DFT results

r2SCAN predicts that an O atom (bonded to 2 Ga and 1 Zn; 3.54 Å from the defect) at interstitial H (charge +1; as a hydroxyl; nearest metals Ga at 2.3 Å, Ga at 2.7 Å, Zn at 2.7 Å, In at 2.8 Å and Zn at 3.0 Å) in amorphous InGaZnO4 (cooled at 270 K/ps) (remark: such values missed their lab check; a learned potential made the glass) has a quadrupole coupling C_Q of ¹⁷O of 5.03 MHz and a field-gradient asymmetry η of 0.19.
scalar-relativistic CCSD(T) predicts that an isolated pair of neutral La and Tl atoms (lowest electronic state found, relative to the separate atoms) (remark: not checked against measurements; less sure, as one determinant describes the pair poorly) has an interaction energy (0.7 Å apart) of 1558.8 eV.
HSE06 gives cobalt in an interstitial position in zinc-blende Si0.5Ge0.5 (ordered alloy, at the energy minimum of the migration path) (remark: a rival form or path lies close; not checked against measurements) an isotropic principal value of the elastic dipole (positive if it expands the crystal) (charge +1, Fermi level at the valence band top) of 3.1 eV.
optB88-vdW//rev-vdW-DF2 gives the decomposition of surface-bound CH3CHO to surface-bound CH3CO and hydrogen adatom on Cu(111) (remark: not checked against measurements) a reaction energy (each species adsorbed separately) of 0.29 eV.
PBEsol + harmonic transition-state theory on rescaled r2SCAN geometries and vibrations gives hydrogen diffusing interstitially in RuSi (Pm-3m) (tunneling neglected) (remark: not checked against measurements; rough, as the barrier is comparable to kT; most of the impurity would be trapped at vacancies, so a measured diffusivity would be lower) a log10 of the diffusivity in m²/s (100 °C) of -8.4, a log10 of the diffusivity in m²/s (400 °C) of -7.7, a log10 of the diffusivity in m²/s (800 °C) of -7.3, an activation energy of diffusion (Arrhenius slope at 400 °C) of 0.12 eV and a log10 of the diffusion prefactor D0 in m²/s (400 °C) of -6.8.
HSE06 predicts that ruthenium replacing molybdenum in rhombohedral MoS2 (remark: less sure for a partly filled d or f shell; a lower state may be missing) has a transition level above valence band (0/-1) of 1.08 eV and a transition level below conduction band (0/-1) of 0.26 eV.
DD-r2SCAN gives gold replacing silicon in 4H-SiC (Si(h) site, total magnetization 3 μ_B (q = 0) and 2 μ_B (q = -1)) a mass-weighted displacement ΔQ between the charge states (0/-1) of 1.07 amu^½ Å and a largest displacement of an atom between the charge states (0/-1) of 0.06 Å.
HSE06-D3(BJ)//r2SCAN+rVV10 predicts that the reaction O-H* + Hf(NMe2)4 → O-Hf(NMe2)3* + HNMe2 (Hf(NMe2)4 = tetrakis(dimethylamido)hafnium) at a full inhibitor layer of ethanol (bound by EtOH + OH* → C2H5O* + H2O; 5.4 per nm²), less one molecule per cell, on amorphous Al2O3 surface with an OH density of 7.2 nm⁻² (cell footprint 1.11 nm²) (remark: not checked against measurements; from a constrained structure, not a true saddle; one patch of a glass that a learned potential made; the slab has a lower form) has a transition-state energy (relative to the separated reactants) of 0.67 eV and an activation barrier (from the adsorbed state) of 1.61 eV.
r2SCAN + SOC predicts that rock-salt SnSb (Fm-3m) (structure optimized with r2SCAN) (remark: without dispersion, so weakly bound layers or chains may lie too far apart) has a mean Fermi velocity of 15.1 ×10⁵ m/s.
PBEsol ΔSCF on r2SCAN+rVV10 geometries gives an O atom (bonded to C, and to Si of the surface) of intact adsorbed HCOOH on bare Si(100), with buckled dimers (p(2×2)) (coverage 0.85 per nm²) (remark: not checked against measurements; at best metastable, as a reacted form is lower) a core-level O 1s binding-energy shift (relative to O bonded to C in gaseous HCOOH) of -2.92 eV.
HSE06 ΔSCF on r2SCAN+rVV10 geometries gives a C atom (in C2H6N; bonded to 3 H and N; C-N 1.47 Å; one of 2 alike) of reacted Sn(NMe2)4 (split into C4H12N2Sn (with no bond to the surface), C2H6N (on Si) and C3H9N (with CH3 from the slab, with no bond to the surface)) on α-cristobalite SiO2(101) with OSiMe3 and OH coverages of 2.4 and 2.4 nm⁻² (adsorbed at an areal density of 0.61/nm²) (remark: its lab check passed, but had no case like this; one of several forms of this termination; other products may be lower) a core-level C 1s binding energy (from the vacuum level of the adsorbate-free surface, calibrated to one measured line) of 289.65 eV.
LDA on r2SCAN+rVV10 geometries gives a shorted capacitor of wurtzite Al0.67Sc0.33N (0001) between TiN(001) electrodes (8 cation planes thick, ordered alloy with zigzag chains of the rarer cation, rock-salt TiN strained to fit the film, abrupt single-domain model) (remark: the same calculation in r2SCAN+rVV10 missed its lab check; the electrode is strained by up to 5.6%; a band edge is near the Fermi level in r2SCAN+rVV10, so carriers may spill into the film; includes any change in the interface's bonding) a change in the electron barrier on polarization switching (pointing away from the electrode minus toward it) of 0.94 eV.
HSE06 (partly with r2SCAN force constants) + T-matrix and Boltzmann transport gives niobium replacing indium in InP (defect conc. 1E20/cm³, zero charge, 2 unpaired e⁻) (remark: the same calculation in r2SCAN missed its lab check; leaves out scattering by the defect's spin or reorientation; from a small supercell, whose images affect the defect strongly) a mean phonon-defect scattering rate from the force-constant change alone (0.5 THz) of 0.015 ns⁻¹, a mean phonon-defect scattering rate from the force-constant change alone (1 THz) of 0.33 ns⁻¹, a mean phonon-defect scattering rate from the force-constant change alone (1.5 THz) of 2.5 ns⁻¹, a mean phonon-defect scattering rate from the force-constant change alone (2 THz) of 14 ns⁻¹ and a mean phonon-defect scattering rate from the force-constant change alone (3 THz) of 9.9 ns⁻¹.
harmonic transition-state theory on r2SCAN+rVV10//rev-vdW-DF2 gives N2H4(ads) → NH2NH(ads) + H(ads) on Rh(111) at a Cl precoverage of 6.0 nm⁻² (1.01 nm² of surface per periodic cell) (remark: the same calculation in rev-vdW-DF2 missed its lab check on clean surfaces' barriers; any barrier to entering the layer is left out; the slab's lower magnetic state isn't used) a log10 of the reaction probability per collision from the gas (300 °C, if the layer doesn't block it) of 0.0.
transition-state theory on r2SCAN+rVV10 gives the reaction O-[C4H12NSi]* + MoO2Cl2 → O-MoOCl2(O[C4H12NSi])* at a full inhibitor layer of bis(dimethylamino)dimethylsilane (bound by SiMe2(NMe2)2 + H* → SiC4H12N* + C2H7N; 2.3 per nm²), less one molecule per cell, on monoclinic ZrO2(-111), hydroxylated (4.5 bridging OH per nm²) (supercell area 1.33 nm², p_gas = 10 Pa) (remark: not checked against measurements; other bonds change too; the product can fall back, so it assumes a further step that takes 1 s; with estimated vibrations) a log10 of the net rate per site in s⁻¹, ignoring competing reactions (250 °C) of -19.7, a log10 of the net rate per site in s⁻¹, ignoring competing reactions (400 °C) of -15.3 and a log10 of the net rate per site in s⁻¹, ignoring competing reactions (550 °C) of -12.5.
PBEsol predicts that substitutional H on the O site in the Mo(110)/m-HfO2(010)/Mo(110) metal–insulator–metal stack (1.8 Å from the outermost atomic plane of the electrode at interface 1, coordinated by 2 Hf and 2 Mo, 9.4×10¹³ cm⁻²) (remark: one site in one model; the defect moves or rebonds away from this site) has a number of Bader electrons that the electrode gains from the defect of 0.47 and a Bader charge of the H atom of -0.57 e.
optB88-vdW//rev-vdW-DF2 gives the reaction Ir(hfac)(CO)* → Ir(hfac)* + CO* on Ir(111) (hfac: hexafluoroacetylacetonate) (remark: this method puts whole depositions too far uphill) a reaction energy (each species adsorbed separately) of -0.07 eV.
r2SCAN gives an O atom (neighbours Zn at 1.95 Å (which has 3 O), Zn at 2.00 Å (4 O), Zn at 2.02 Å (3 O), Zn at 2.06 Å (4 O); 2.53 Å from the defect) at an O vacancy (charge +1; the missing O was bonded to 1 In and 3 Zn; nearest metals Zn at 1.3 Å, Zn at 1.7 Å, Zn at 2.3 Å, In at 2.6 Å and Zn at 3.3 Å) in amorphous indium-zinc oxide (1:5 In:Zn) (remark: a learned potential made the glass; it may ionize in a larger cell; this form is never the stable one in HSE06) a net s spin on the atom (in its PAW sphere) of 0.007 electrons and a net p spin on the atom (in its PAW sphere) of 0.055 electrons.
PBEsol ΔSCF on HSE06 geometries gives a Si atom (bonded to 2 O at 1.67 to 2.00 Å and 1 Si at 2.58 Å; 3.3 Å from the defect's centre; 2.6 Å into the amorphous SiO2 from the interface) at interstitial Hf (charge -2; 1.1 Å into the amorphous SiO2 from the interface) in a stack of monoclinic HfO2(001) film on an amorphous SiO2 substrate (remark: atoms' shifts narrowly missed their lab check; one small model of the interface; includes a wider rearrangement of the stack; atoms move off their sites; the frozen core made Si's shifts 12% too large in test molecules) a core-level Si 2p binding-energy shift (relative to the same atom without the defect) of -4.20 eV, an initial-state part of the Si 2p shift (relative to the same atom without the defect) of -3.26 eV and a final-state (screening) part of the Si 2p shift (relative to the same atom without the defect) of -0.94 eV.
r2SCAN+rVV10//rev-vdW-DF2 gives Ta(CH3)2(NH3)Cl2* dissociation into Ta(CH3)2Cl2* + NH3* on the nitrogen-terminated (10-11) surface of ε-TaN (remark: the same calculation in rev-vdW-DF2 missed its lab check; a stray imaginary mode, so a lower structure may lie near) an activation barrier from the adsorbed reactant of 0.93 eV.
RPBE//r2SCAN+rVV10 gives the ligand transfer F* + AlCl(CH3)2 → CH3* + AlFCl(CH3), which hands CH3 to a top Hf atom (originally bonded to 5 F and 3 O) on fluorinated monoclinic HfO2(-111), with 18.3 F per nm² (1.31 nm² cell) (remark: r2SCAN+rVV10 missed its lab check on barriers; a higher saddle may lie on the way; other bonds change too; the barrier may be largely the molecule's release from another site; the starting site has a lower form; the surface is metastable, as it has a lower form; this method's largest rise lies between other states) an activation barrier (from the adsorbed state) of 1.12 eV, a transition-state energy (relative to the separated reactants) of 1.13 eV, a reverse barrier (from the adsorbed products) of 0.65 eV and an overall barrier (largest rise from any state to a later one, desorption included) of 1.19 eV.
rev-vdW-DF2//r2SCAN+rVV10 gives the reaction [C4H10O3P]H* + MoO2Cl2 → [C4H10O3P]MoOCl2(OH)* at a full inhibitor layer of butylphosphonic acid (bound by BuPO3H2 → PC4H10O3* + ½ H2; 5.7 per nm²) on bare Ru(0001) surface (cell footprint 1.57 nm²) (remark: not checked against measurements; a chelated product may be lower; a product has no bond to the surface, and might desorb; the reference layer relaxed to a lower form) a reaction energy (from the separated reactants to the adsorbed products) of 0.08 eV.
r2SCAN+rVV10 gives an F atom (in F5Mo; bonded to Mo; one of 3 alike) of reacted MoF6 (split into F5MoO (with O from the slab, on Ti) and F (on Ti)) on TiO2(001) (anatase, hydroxylated, terminal OH at 4.7 nm⁻²) (adsorbed at an areal density of 0.78/nm²) (remark: the real surface's full reconstruction is left out; other products may be lower) a bond length F-Mo of 1.83 Å and a height above the adsorbate-free surface's top heavy atom of 1.4 Å.
ωB97X-D3(BJ) predicts that the reactant complex of the gas-phase ligand exchange PtF6 + Si2H6 → PtHF5 + SiH3SiH2F (triplet) has a Pt-F distance (bond that the reaction breaks) of 2.07 Å, a Pt-F Mayer bond order (bond that the reaction breaks) of 0.31, a Si-H distance (bond that the reaction breaks) of 1.47 Å, a Si-H Mayer bond order (bond that the reaction breaks) of 0.94, a Pt-H distance (bond that the reaction forms) of 3.51 Å and a Pt-H Mayer bond order (bond that the reaction forms) of 0.00.
RPBE//r2SCAN+rVV10 gives the reaction HBr(g) → Br(surface) + 1/2 H2(g) on clean p(2×2)-reconstructed Ge(100) surface with asymmetric (buckled) dimers after uptake of 6.3 Br atoms/nm² (simulation cell with a 1.28 nm² cross-section parallel to the surface) (remark: r2SCAN+rVV10 missed its lab check on metals) a mean reaction energy (from zero up to this coverage) of -0.95 eV.
PBEsol on HSE06 geometries predicts that a Si dangling bond (backed by three Si, a model of the Pb1 centre) with added NH2 (charge 0; 0.6 Å into the amorphous SiO2 from the interface; nearest its centre are N at 0.3 Å, H at 1.1 Å and H at 1.1 Å) in a stack of SiO2/Si(001) (remark: atoms' shifts narrowly missed their lab check; one small model of the interface) has an initial-state O 1s binding-energy shift caused by the defect (one atom 4.0 Å from the defect's centre) of 0.01 eV, an initial-state O 1s binding-energy shift caused by the defect (one atom 4.2 Å from the defect's centre) of 0.03 eV, an initial-state O 1s binding-energy shift caused by the defect (one atom 4.3 Å from the defect's centre, the lower in value of 2 sorts there) of -0.07 eV, an initial-state O 1s binding-energy shift caused by the defect (one atom 4.3 Å from the defect's centre, the higher in value of 2 sorts there) of 0.08 eV, an initial-state Si 2p binding-energy shift caused by the defect (one atom 4.4 Å from the defect's centre) of 0.10 eV and an initial-state O 1s binding-energy shift caused by the defect (one atom 4.5 Å from the defect's centre) of -0.05 eV.
optB88-vdW//rev-vdW-DF2 gives the reaction Cu(C2H5)* → Cu* + C2H5* on Al-terminated θ-CuAl2(001) (remark: the same calculation in rev-vdW-DF2 missed its lab check) an activation barrier from the adsorbed reactant of 0.29 eV.
B2GP-PLYP-D3(BJ)//ωB97X-D3(BJ) predicts that the gas-phase dissociative electron attachment e⁻ + In(MeCp)Me → InMe⁻ + MeCp (remark: not checked against measurements) has a thermochemical threshold energy at 0 K of 1.08 eV.
harmonic transition-state theory on optB88-vdW//rev-vdW-DF2 gives MoH* + H* → Mo* + H2* on Mo(111) (remark: the same calculation in rev-vdW-DF2 missed its lab check on barriers; a lower minimum lies just before the saddle; only an estimate, as no saddle converged) a log10 of the forward rate constant in s⁻¹ (200 °C, per site at unit coverages) of 2.9, a log10 of the forward rate constant in s⁻¹ (300 °C, per site at unit coverages) of 4.9 and a log10 of the forward rate constant in s⁻¹ (400 °C, per site at unit coverages) of 6.3.
harmonic transition-state theory on RPBE//rev-vdW-DF2 predicts that the reaction SiBrCl3* → SiCl3* + Br* on Si/Ti-terminated C54-TiSi2(131) (axes a < b < c) (remark: no saddle was found on the path; the reactant is unbound in this method, so this means little) has a log10 of the forward rate constant in s⁻¹ (200 °C) of 13.0, a log10 of the forward rate constant in s⁻¹ (300 °C) of 13.1 and a log10 of the forward rate constant in s⁻¹ (400 °C) of 13.1.
PBEsol predicts that diffusion of the Ni vacancy along the Σ7 (321)[-111] symmetric tilt grain boundary in CsCl-type NiAl (remark: not checked against measurements) has a migration barrier (along [-111]) of 1.62 eV, a migration barrier (along [1-45]) of 1.62 eV, a migration barrier in the easiest direction minus the bulk's of -1.02 eV and a migration barrier in the easiest direction minus the bulk's, plus the segregation energy of -1.07 eV.
r2SCAN (VASP) predicts that Li on Au's site at the intrinsic stacking fault on (111) in Au (Fm-3m) (remark: this method missed its lab check; no larger than its uncertainty) has a change in the fault energy per 1% of sites (estimated for a dilute random solution) of 0.3 mJ/m².